{"compound": "AtCl3", "space_group": "Cmc21, orthorhombic", "system": "O_Cl center (site 3 of 3), site fraction 1/24", "method": "DSH", "computed gap between filled and empty levels [eV]": 2.522, "net spin moment of the cell [μB]": 1, "largest spin moment on one atom [μB]": 0.660}
{"compound": "HfIrIn", "space_group": "P-62m, hexagonal", "method": "r²SCAN+SOC", "energy of formation [eV/atom]": -0.7}
{"compound": "HfTa2C2", "space_group": "Immm", "system": "neutral Ta-on-Hf antisite, 35-atom cell, from the pure elements", "method": "DFT-PBEsol", "defect formation energy [eV]": 0.7}
{"compound": "CdHgZnTe3 (11-20) surface", "space_group": "P3m1, trigonal", "system": "4.5 Å thick", "method": "DFT (LDA)", "electron affinity [eV]": 3.6}